ωB97M-V//ωB97X-D3(BJ) predicts that the gas-phase dissociative ionization e⁻ + TaF5(OMe2) → TaF4(OMe2)⁺ + F + 2 e⁻ (remark: not checked against measurements) has a 0 K thermochemical threshold energy of 12.57 eV. r²SCAN on HSE06 geometries predicts that an Al substitutional on Zr (AlZr) in m-ZrO2 (charge +1, spin 1, about C1 symmetry, nucleus: Zr with 7 O at 2.03 to 2.28 Å, 2.28 Å from the atom with the most spin) (remark: a lower, rearranged state exists; the isotropic part is numerically unsure by about 3 MHz; the isotropic part lacks core polarization; in a test radical the isotropic part was over 25% off the all-electron value) has an isotropic hyperfine parameter a for zirconium-91 of 8.74 MHz. r²SCAN ΔSCF on r²SCAN+rVV10 geometries gives an F atom (bonded to Ti; accepting an H bond from N; one of 2 alike) of intact adsorbed TiF4 on (0001) face of beta-Si3N4 bearing 6.0 NH2 and 6.0 NH species per square nanometre (coverage = 0.67/nm2) (remark: its lab check passed, but had no case like this) a F 1s binding energy (referenced to the vacuum level of the adsorbate-free surface, calibrated to one measured line) of 689.23 eV. DFT (r2SCAN) gives an O atom (bonded to 1 In and 2 Ga; 3.08 Å from the defect) at an O vacancy holding one H (charge +1; as H on metal; the missing O was bonded to 1 In, 2 Ga and 1 Zn; nearest metals Zn at 1.9 Å, In at 2.0 Å, Ga at 2.4 Å, Ga at 2.9 Å and Ga at 3.2 Å) in amorphous InGaZnO_x (In/Ga/Zn molar ratio 1/2/1) (remark: not checked against measurements; a learned potential made the glass; includes a lasting rearrangement of the glass; without the cell's charged background, about 0.2 eV higher per unit of positive charge; with the core hole its sign may differ) a ΔE_B(O 1s, initial state) with respect to the pristine-film O average of 0.46 eV and an O 1s binding energy shift in the initial-state approximation, relative to the same atom without the defect of 0.13 eV. B3LYP-D4/C-PCM gives the second transition state in the aqueous cleavage of the Sn-O bond of Sn(OH)3-OIn(OH)2(H2O) (a cluster model of an oxide of In, Ga, Zn or Sn, such as IGZO or ITO) by HF with H3O⁺ (3 further explicit waters, etchant at 1 mol/L, its parts already together, a path on which the metal first binds the new group; at this point: Sn-O breaks) a tin–oxygen separation along the bond to the leaving group of 3.135 angstrom and an abs(ν_imag) of 86 1/cm. r²SCAN ΔSCF gives an O atom (neighbours Ga at 1.84 Å (which has 4 O), Ga at 1.91 Å (4 O), Ga at 1.96 Å (4 O)) in a-InGaZnO4 obtained at a quenching rate of 270 K ps⁻¹ (defect-free, melt-quenched sample 3) (remark: not checked against measurements; a learned potential made the glass) an oxygen 1s core-level binding energy minus its mean value in the film without defects of 1.15 eV. DFT (r2SCAN) predicts that Zn at the symmetric [1-100] tilt grain boundary with (11-21) boundary plane in hcp Ru (A = 0.84 nm² per solute) (remark: not checked against measurements; the host has moments that may be an artifact) has a solute segregation energy at the as-cleaved fracture surface, no redistribution to more stable sites, relative to a substitutional site in bulk Ru (negative means attraction to the surface) of -1.83 eV. HISS gives substitutional N on the O site in amorphous Ga-Zn-O (Ga:Zn = 1:2) (O site, d(O–Zn) = 1.95, 1.97, 2.00, 2.02 Å in the pristine structure) (remark: a learned potential made the glass; not checked against measurements, and a related check on crystals missed; a single hole may be bound too weakly; one site in one model) a (+/0) defect level below the bottom of the conduction band of 1.79 eV, a (0/−) defect level below the bottom of the conduction band of 0.96 eV, a (+/0) defect level above the top of the valence band of 1.90 eV and a (0/−) defect level above the top of the valence band of 2.74 eV. r²SCAN+rVV10 on rev-vdW-DF2 geometries predicts that an ordered monolayer of the phosphonic acid C8H19O3P (R-PO(OH)2 → RPO3H* + ½ H2, R = octyl) on pristine Mo(110) (4.77 × 10¹⁴ molecules/cm², 1 per cell) (remark: this kind of calculation missed its lab check; such changes were mostly too negative) has a Φ_coated − Φ_uncoated of -2.83 eV. ωB97M-V/SMD//B3LYP-D4 with no outer waters predicts that the aqueous conversion of [Zr(H3SiO4)(OH)(H2O)6]²⁺ (dodecahedral, singlet, ligand bound by 1 O, protonated at O ×3) to [Zr(H3SiO4)(OH)(H2O)4]²⁺ (octahedral, singlet, ligand bound by 1 O, protonated at O ×3) (balanced by liquid water; ligand, in any protonation state: silicate) (remark: not checked against measurements) has a standard free energy change ΔG° at 25 °C of -6.9 kJ mol⁻¹. LAK on r²SCAN geometries predicts that an O atom (bonded to 2 Ga and 1 Zn at 1.85 to 1.95 Å) in amorphous InGaZnO_x (In/Ga/Zn molar ratio 3/1/1) (defect-free, melt-quenched sample 4) (remark: such values missed their lab check; a learned potential made the glass) has a ¹⁷O quadrupole coupling constant (C_Q) of 3.84 MHz. HISS predicts that substitutional Cl on the O site in amorphous In-Zn-O (In:Zn = 5:1) (remark: a learned potential made the glass; not checked against measurements; some sites trap no further electrons; some of its traps are shallow in r2SCAN, and may ionise in a larger cell) has a transition energy E(+1/-1), standard deviation over sites of 0.26 eV.